Calculated properties

Within r²SCAN, the Vac_Si–Te_Si pair in diamond cubic silicon is found to have a transition level ε(+1/0) measured from the VBM of 0.28 eV, a transition level ε(0/-1) measured from the VBM of 0.70 eV and a transition level ε(-1/-2) measured from the VBM of 0.74 eV.
Within HSE, the point defect Al_Zn in ZnSr2N2 [I4/mmm] is found to have a transition level ε(+1/0) measured from the VBM of 1.03 eV, a transition level ε(+1/0) measured down from the CBM of 0.64 eV, a transition level ε(0/-1) measured from the VBM of 1.61 eV and a transition level ε(0/-1) measured down from the CBM of 0.06 eV.
The point defect Sn_Bi in Bi2BaO6 [P-31m] was studied in r2SCAN with HSE06 band edges, where its E_ZPL (electron capture, initial charge 0) equals 1.34 eV, its Franck–Condon relaxation energy on electron trapping by the 0 charge state equals 1.25 eV, its average phonon energy for electron capture in charge state 0 equals 50 meV, its Huang–Rhys factor S (lower bound, electron capture, q = 0) equals 25.0 and its classical barrier for nonradiative electron capture in the 0 charge state equals 0.00 eV.
the (01-120) In4CdP4Se surface [R3m] (In4CdP4Se-terminated, with In4CdP4Se beneath, from the bulk band edges) was studied in r2SCAN+rVV10, where its ionization potential equals 5.40 eV.